DFT-r2SCAN run on Al1 Cu8 Zn2 (Immm, no. 71) finished: mean Bader effective charge Q_B of Cu = -0.28 e, mean Bader effective charge Q_B of Zn = 0.25 e, mean Bader effective charge Q_B of Al = 1.72 e
DFT-r2SCAN run on Ca3 Mg1 Ni8 (R3m, no. 160) finished: mean Bader effective charge Q_B of Ca = 1.25 e, mean Bader effective charge Q_B of Mg = 1.54 e, mean Bader effective charge Q_B of Ni = -0.66 e